Computed values

| compound | space group | case | method | remark | ionization potential [eV] | observed |
|---|---|---|---|---|---|---|
| (001)-oriented rutile GeO2 surface | - | slab thickness = 8.7 Å | PBE0@PBE | - | 8.82 | - |
| (10-10)-oriented wurtzite CdTe surface | - | slab thickness = 8.1 Å | HSE06@PBE | - | 5.77 | CdTe (F-43m): ionisation energy 5.72 eV |
| GaTe | R3m, no. 160 | ultrathin sheet, 2-layer stack | LDA | doubtful | 5.03 | GaTe (C2/m): ionisation energy 4.95 eV |
| Al5P4As | R3m | (11-20) surface, 7.8 Å film | PBE | - | 5.65 | - |
| (11-20)-oriented ordered Mg0.5Zn0.5O surface | P3m1, no. 156 | slab thickness = 6.5 Å | LDA | - | 6.07 | - |
| ordered InSe0.5S0.5 | Cm, no. 8 | ultrathin sheet, 1 ML | PBE0@PBE | doubtful | 6.95 | - |
| YPO4 | - | (100)-oriented slab, around 10 Å in thickness | WC | - | 7.28 | - |
| Ga2AlAsSb2 | Imm2 | (100) surface, 8.6 Å film | PBEsol | - | 4.67 | - |